Computed values

Si(100) 2×1 with both atoms of every dimer bearing one Cl, etch step Cl(g) → Cl (on its neighbour Si), with the surface's Ge-Si (the named bond) parted (the first reaction of Cl• near the Ge-Si dimer bond of (*Si)2(*SiCl)GeCl; Ge in place of the reacting Si atom), 1.18 nm² surface cell by r²SCAN+rVV10 (remark: not checked against measurements; without the halogen atom's spin-orbit coupling) => initial-state adsorption energy E$_{ads}$ (negative values indicate binding) -0.36 eV